First-principles data

According to PBEsol, a (001) thin film of La3P2Pt3 (~8 Å thick, indexed on the ordered crystal's axes, outermost Pt replaced by Au) has a ⟨d_NN⟩ of 2.723 Å, a thickness between the outermost atoms of 5.943 Å and a nearest-neighbour distance from a substitution site to the rest of the slab of 2.549 Å.
According to r2SCAN, the (110) surface of TiNbSi4 in C2/m (10.2 Å film) has a ⟨d_NN⟩ of 2.468 Å, a slab thickness between the outermost nuclei of 9.074 Å and a closest atom–atom distance of 2.354 Å.
According to rVV10, an isolated sheet of Hf3ScTe8 in C2/m, No. 12 (2L) has a ⟨d_NN⟩ of 2.916 Å, a thickness between the outermost atoms of 10.58 Å and an average layer-to-layer distance of 6.989 Å.
At the r2SCAN level, the (001) facet of AlGaHf in P4/nmm, No. 129 (film 20.9 angstroms in thickness) shows a ⟨d_NN⟩ of 2.716 Å, a slab thickness between the outermost nuclei of 18.91 Å and a closest atom–atom distance of 2.692 Å.